Computed values

1. beta-Si3N4 (No. 176), hydrogen dopant on a nitrogen site (H_N), 2c (on the threefold axis) N site, charge +2, no free-carrier scattering, 1e20 defects/cm³: r2SCAN + T-matrix and Boltzmann transport (remark: this method missed its lab check on dopants that give free carriers; this method makes the pure crystal's conductivity far too high; rough, as a distortion around the defect is nearly unstable) average defect scattering rate of 2 THz phonons from mass contrast alone 0.026 ns⁻¹, average defect scattering rate of 3 THz phonons from mass contrast alone 0.17 ns⁻¹, average defect scattering rate of 4 THz phonons from mass contrast alone 0.33 ns⁻¹, average defect scattering rate of 6 THz phonons from mass contrast alone 2.1 ns⁻¹, average defect scattering rate of 8 THz phonons from mass contrast alone 9.1 ns⁻¹, average defect scattering rate of 12 THz phonons from mass contrast alone 16 ns⁻¹
2. wurtzite ZnO (P63mc), Er on Zn's site, charge +1, no free-carrier scattering, 1e20 defects/cm³: PBEsol (partly with r2SCAN force constants) + T-matrix and Boltzmann transport (remark: the same calculation in r2SCAN missed its lab check on dopants that give free carriers; the longest shear waves are probably too slow) average defect scattering rate of 0.5 THz phonons from mass contrast alone 0.033 ns⁻¹, average defect scattering rate of 1 THz phonons from mass contrast alone 0.64 ns⁻¹